Formula	Symmetry	Theory	Splitting of the top two valence bands [eV]
LiHoW2O8	P2/c	r2SCAN meta-GGA	0.00
PbSnS3	Pnma	r²SCAN+rVV10	0.00
triclinic C6H7Cl2N	P-1, #2	r²SCAN+rVV10	0.12
BiHfNbO6	P42nm	r2SCAN meta-GGA	0.13
rhombohedral Sr1 Te2 Tl2	R-3m, #166	r²SCAN+rVV10	1.06
cubic Br8 Li6 Zn1	Fm-3m, #225	r2SCAN meta-GGA	0.00
rhombohedral Na1 S2 Y1	R-3m, #166	r2SCAN meta-GGA	0.00
monoclinic F6 Sn1 Ti1	C2/m, #12	r2SCAN meta-GGA	2.71
orthorhombic Al1 Cs1 H4	Pnma, #62	r2SCAN meta-GGA	0.00
Cs2Ce2SnS6	C2/m	r²SCAN+rVV10	1.16
monoclinic Al1 H6 I3 N2	C2/m, #12	r²SCAN+rVV10	0.43
rhombohedral Ba1 Cr2 Hg1 O8	R-3, #148	r2SCAN meta-GGA	0.03